Simulation summary

Crystal; Case; Theory; Remark; log10 of net reaction events per site per second at 150 °C, disregarding competing reactions; log10 of net reaction events per site per second at 250 °C, disregarding competing reactions; log10 of net reaction events per site per second at 350 °C, disregarding competing reactions
OH-terminated amorphous SiO2 (4.1 OH nm⁻²); "reaction O-H* + Ru(EtCp)(NC4H4) → O-Ru(EtCp)* + pyrrole (Ru(EtCp)(NC4H4) = (ethylcyclopentadienyl)(pyrrolyl)ruthenium) at a full inhibitor layer of bis(dimethylamino)dimethylsilane (bound by SiMe2(NMe2)2 + H* → SiC4H12N* + C2H7N; 2.1 per nm²), 1.45 nm² cell, gas at 10 Pa"; transition-state theory on r2SCAN+rVV10; "not checked against measurements; no saddle was found; one patch of a glass that a learned potential made; the products lie above the transition state; the slab has a lower form; with estimated vibrations"; -11.6; -8.7; -6.7